Simulation summary

At the vdW-DF3-opt2 level, TcTaO4Cl4 in #35 (nonmagnetic calculation) shows a volume of 20.6 Å³ per atom.

At the r²SCAN level, ZrRbCsF6 in #146 shows a volume of 23.7 Å³ per atom.

According to r²SCAN, U3BC2 in #12 has a volume of 14.0 Å³ per atom.

At the r²SCAN level, V2O2N in #15 shows a volume of 9.8 Å³ per atom.